Within PBEsol, a (001) film of VCuAl (about 8 Å thick, with Au for the outermost Cu) is found to have a D(E) averaged from about 0.2 eV below to about 0.2 eV above E_F of 0.709 states/eV per atom.